Calculated properties

Formula & Space group & Case & Functional & Surface energy [J/m²] \\
\hline
TaV3Ru6 & P21/m & (001) surface & r²SCAN & 2.92 \\